Calculated properties

LDA predicts that KNaGe2H6 in Pm has a formation energy from the elements of -0.2 eV atom⁻¹.
LDA gives VTaNbC3 in P-3m1 a DOS near E_F (about ±0.4 eV) of 0.403 states/eV per atom.
r2SCAN predicts that TiSi2O6 in P-31m, #162 has an average volume per atom of 9 Å3/atom.
HSE06 predicts that the Hf-Mo-Cu compound Hf2MoCu in P4/mmm, #123 (remark: without LO-TO splitting) has a highest Γ-point phonon frequency of 203 cm-1.
HSEsol predicts that rhenium titanium boride (ReTiB2) in Amm2, #38 has a DOS near E_F (about ±0.2 eV) of 0.319 states/eV per atom and an average Fermi velocity of 6.029 10⁵ m/s.
r2SCAN predicts that yttrium gold phosphide (YAuP2) in I-4m2, #119 has a (ρλ)_ab of 30.06 10⁻¹⁶ Ω m² and a product of resistivity and electron mean free path along the c direction of 36.46 10⁻¹⁶ Ω m².
DSH predicts that magnesium zinc oxide (Mg3ZnO4) in Imm2, #44 (under 4 GPa) has a computed direct gap E_g,dir of 6.318 eV.
HSE06 gives iron manganese palladium boride (Fe6MnPdB4) in Amm2, #38 a computed E_gap of 0.0 eV.
PBEsol predicts that cadmium zinc sulfide (CdZnS2) in P-4m2, #115 (uniaxial strain ε = +1.6% along [001]) has a strain energy per atom of 0.693 meV per atom and a uniaxial stress (tension positive) of 0.707 GPa.
HSE06 gives RhAl7 in P4/mmm an average volume per atom of 15 Å3/atom.
HSE06 gives CsRbZn2Sb2 in P-3m1 a computed E_gap of 1.2 eV.
HSE06 predicts that BeCd4Se2Te3 in Cm, #8 has an a of 22.73 Å, a lattice parameter b of 4.365 Å, a c of 6.238 Å, a ρ_calc of 5.573 g/cm³, an average nearest-neighbor distance of 2.572 Å and a β (conventional cell) of 105.8 °.
TPSS gives tantalum molybdenum nitride (Ta2MoN3) in R32, #155 an average volume per atom of 11 Å3/atom.
PET-MAD-S 1.6 (machine-learned potential) predicts that gallium aluminum antimonide (GaAlSb2) in R3m, #160 (+2.4% isotropic strain within the (0001) plane) has a strain energy per atom of 11.10 meV per atom and an average in-plane normal stress (+ tensile, − compressive) of 2.468 GPa.
Experiment gives CrSi2 (P6222) a smallest direct gap of 0.67 eV (optical absorption). TASK gives C40 chromium disilicide a computed direct gap E_g,dir of 0.829 eV.
HSE06 gives LuScGe2O7 in C2, #5 (with the lattice vectors of LaScGe2O7) a computed direct gap E_g,dir of 5.490 eV.